First-principles data

* MoCrFe4 in F-43m: DFT-r2SCAN mean Bader charge (Mo) 0.27 e, mean Bader charge (Cr) 0.60 e, mean Bader charge (Fe) -0.22 e
* KDyVCl6 in P-31c: r2SCAN+U+rVV10 mean Bader charge (K) 0.87 e, mean Bader charge (Dy) 2.13 e, mean Bader charge (V) 1.45 e, mean Bader charge (Cl) -0.74 e
* RbBBr4 in Cmcm: r2SCAN+rVV10 mean Bader charge (Rb) 0.87 e, mean Bader charge (B) 1.51 e, mean Bader charge (Br) -0.59 e
* HfZr2Ni3PdAs4 in Pm: DFT-r2SCAN mean Bader charge (Hf) 1.65 e, mean Bader charge (Zr) 1.65 e, mean Bader charge (Ni) -0.19 e, mean Bader charge (Pd) -0.60 e, mean Bader charge (As) -0.94 e
* YPt2Zn in Pnma: DFT-r2SCAN mean Bader charge (Y) 1.83 e, mean Bader charge (Pt) -1.09 e, mean Bader charge (Zn) 0.35 e
* Sc3Zr3RhTe2 in P-62m: DFT-r2SCAN mean Bader charge (Sc) 1.36 e, mean Bader charge (Zr) 0.72 e, mean Bader charge (Rh) -2.58 e, mean Bader charge (Te) -1.82 e
* ScHfWO6 in P4_2nm: r2SCAN+U mean Bader charge (Sc) 2.15 e, mean Bader charge (Hf) 2.75 e, mean Bader charge (W) 2.92 e, mean Bader charge (O) -1.30 e
* C2H8CdN4O8Re2S2 in P2_1/c: r2SCAN+rVV10 mean Bader charge (Cd) 1.25 e, mean Bader charge (Re) 2.92 e, mean Bader charge (C) 1.09 e, mean Bader charge (O) -0.95 e, mean Bader charge (N) -1.30 e, mean Bader charge (H) 0.49 e
* K3LiNp2S6 in C2/m: r2SCAN+rVV10 mean Bader charge (K) 0.80 e, mean Bader charge (Li) 0.92 e, mean Bader charge (Np) 2.06 e, mean Bader charge (S) -1.24 e
* La2Pd2Al3 in C2/m: DFT-r2SCAN mean Bader charge (La) 1.28 e, mean Bader charge (Pd) -2.43 e, mean Bader charge (Al) 0.76 e
* Ba2CeCu2Te5 in C2/m: r2SCAN+rVV10 mean Bader charge (Ba) 1.40 e, mean Bader charge (Ce) 1.67 e, mean Bader charge (Cu) 0.18 e, mean Bader charge (Te) -0.97 e
* Pd5Te6 in C2/m: DFT-r2SCAN mean Bader charge (Pd) -0.11 e, mean Bader charge (Te) 0.09 e
* BaVO3 in C2221: r2SCAN+U mean Bader charge (Ba) 1.60 e, mean Bader charge (V) 2.16 e, mean Bader charge (O) -1.25 e
* TlCu2TaS4 in Ama2: DFT-r2SCAN mean Bader charge (Tl) 0.73 e, mean Bader charge (Cu) 0.48 e, mean Bader charge (Ta) 1.92 e, mean Bader charge (S) -0.90 e
* Cs3Ca2I2Cl5 in I4/mmm: r2SCAN+rVV10 mean Bader charge (Cs) 0.85 e, mean Bader charge (Ca) 1.58 e, mean Bader charge (I) -0.78 e, mean Bader charge (Cl) -0.83 e
* C24H20FeN10O2 in P-1: r2SCAN+rVV10 mean Bader charge (Fe) 1.60 e, mean Bader charge (C) 0.47 e, mean Bader charge (O) -1.29 e, mean Bader charge (N) -1.41 e, mean Bader charge (H) 0.19 e
* SrLaCu in Pmma: DFT-r2SCAN mean Bader charge (Sr) 0.65 e, mean Bader charge (La) 0.61 e, mean Bader charge (Cu) -1.26 e
* MgHfPd2Ga2 in P-3m1: DFT-r2SCAN mean Bader charge (Mg) 1.61 e, mean Bader charge (Hf) 1.58 e, mean Bader charge (Pd) -1.36 e, mean Bader charge (Ga) -0.24 e
* Li2IrF6 in P42/mnm: DFT-r2SCAN mean Bader charge (Li) 0.92 e, mean Bader charge (Ir) 2.17 e, mean Bader charge (F) -0.67 e
* C15H18O4S in P-1: r2SCAN+rVV10 mean Bader charge (C) 0.17 e, mean Bader charge (H) 0.06 e, mean Bader charge (O) -1.22 e, mean Bader charge (S) 1.39 e
* CaIn3Ga in C2/m: DFT-r2SCAN mean Bader charge (Ca) 1.35 e, mean Bader charge (In) -0.29 e, mean Bader charge (Ga) -0.49 e
* Rh2PtIn3 in P-3m1: DFT-r2SCAN mean Bader charge (Rh) -0.65 e, mean Bader charge (Pt) -1.01 e, mean Bader charge (In) 0.77 e
* PdAu3 in I4/mmm: DFT-r2SCAN mean Bader charge (Pd) 0.09 e, mean Bader charge (Au) -0.03 e
* BaAu3As3 in Pm-3n: r2SCAN+rVV10 mean Bader charge (Ba) 1.50 e, mean Bader charge (Au) -0.49 e, mean Bader charge (As) -0.02 e